Calculated properties

In experiments on MnO (manganosite, Fm-3m), the band gap is 3.6 eV. Within r²SCAN+U+rVV10, wurtzite MnO (P63mc) is found to have a calculated band gap of 1.0 eV.

Within DFT-HSE06, BaCaSb (No. 189) is found to have a calculated band gap of 0.0 eV.

Within DFT-PBE, Pu3Ru2Ag (No. 123) is found to have a calculated band gap of 0.0 eV.

Within DFT-PBE, ordered W0.5Mo0.5B (No. 109) is found to have a calculated band gap of 0.0 eV.

Within DFT-HSE06, KAcSn2O6 (P4/mmm) is found to have a calculated band gap of 3.0 eV.

BaP2 (C2221) was studied in DFT-HSE06, where its calculated band gap equals 0.9 eV.

Within DFT-HSE06, Cs2CuPaSe4 (No. 70) is found to have a calculated band gap of 2.1 eV.

Co3PdF12 (No. 15) was studied in r²SCAN+U, where its calculated band gap equals 0.4 eV.